DFT results

r2SCAN gives Ba₄P₂O (#14) a ΔE_f of -1.69 eV atom⁻¹. HSE06 predicts that Sr₃Ga₂O₆ (#148) has a ΔE_f of -2.46 eV atom⁻¹. r2SCAN predicts that Y₂Mn₂Ni₁₅ (#166) has a ΔE_f of -0.22 eV atom⁻¹. PBEsol gives Y4Sb3Te (Pmmm) a ΔE_f of -1.29 eV atom⁻¹. PBEsol predicts that MgPd₅Te (#123) has a ΔE_f of -0.46 eV atom⁻¹. r2SCAN predicts that mackinawite (iron(II) sulfide) (no spin) has a ΔE_f of -0.31 eV atom⁻¹. Experimentally, FeS (α, P-62c) has a formation enthalpy of -95.06 kJ/mol (298.15 K). HSE06 gives BaSrNBr (#160) a ΔE_f of -1.31 eV atom⁻¹. r2SCAN predicts that ScPt₂In₂ (#164) has a ΔE_f of -0.91 eV atom⁻¹. r2SCANh predicts that TiMoN₂ (#59) has a ΔE_f of -1.20 eV atom⁻¹. HSE06 predicts that langasite (#143) has a ΔE_f of -2.67 eV atom⁻¹. r2SCAN predicts that Hf₆N (#162) has a ΔE_f of -0.60 eV atom⁻¹. r2SCAN gives Sm3Rh4As4 (Immm) a ΔE_f of -1.17 eV atom⁻¹. r2SCAN gives Fe₅Ir₃ (#123) a ΔE_f of -0.16 eV atom⁻¹. r2SCAN+U gives La2MgMnO6 (P21/c) a ΔE_f of -3.20 eV atom⁻¹. optB86b-vdW predicts that LiGe₂N₃ (#36) has a ΔE_f of -0.45 eV atom⁻¹. r2SCAN+rVV10 gives GaAlSbAs (#160) a ΔE_f of -0.30 eV atom⁻¹. r2SCAN gives YMoN₂ (#62) a ΔE_f of -1.31 eV atom⁻¹. r2SCAN+rVV10 predicts that VTe2 (P-3m1) has a ΔE_f of -0.44 eV atom⁻¹. r2SCAN+rVV10 gives NiCu6Zn12 (R-3) a ΔE_f of -0.11 eV atom⁻¹. r2SCAN+D4 gives Cu₃TaSe₃S (#160) a ΔE_f of -0.61 eV atom⁻¹. r2SCAN predicts that CN (#58) has a ΔE_f of 0.41 eV atom⁻¹. HSE06+D3 predicts that AgCuZnSnTe₄ (#82) has a ΔE_f of -0.24 eV atom⁻¹. r2SCAN predicts that Rb₂AgScCl₆ (#225) has a ΔE_f of -2.06 eV atom⁻¹. r2SCAN predicts that Nd₂Ta₃Si₄ (#14) has a ΔE_f of -0.71 eV atom⁻¹. r2SCAN+U predicts that Cu₂(PO₄)F (#15) has a ΔE_f of -1.80 eV atom⁻¹. HSE06 predicts that Ca₂ZnSe₂S (#36) has a ΔE_f of -1.69 eV atom⁻¹. optB86b-vdW predicts that La3Nb2N6 (I4/mmm) has a ΔE_f of -1.53 eV atom⁻¹. r2SCAN+rVV10 predicts that HgSn₃SbP (#11) has a ΔE_f of 0.06 eV atom⁻¹. HSE06 predicts that CsSn2(AsO4)3 (R-3) has a ΔE_f of -1.50 eV atom⁻¹. r2SCAN+rVV10 predicts that Rb2Te2 (Pbam) has a ΔE_f of -1.03 eV atom⁻¹. r2SCAN+rVV10 gives RbK₂Ag₃As₂ (#166) a ΔE_f of -0.43 eV atom⁻¹. vdW-DF3-opt2 gives ZnBeO2 (I-42d) a ΔE_f of -2.23 eV atom⁻¹.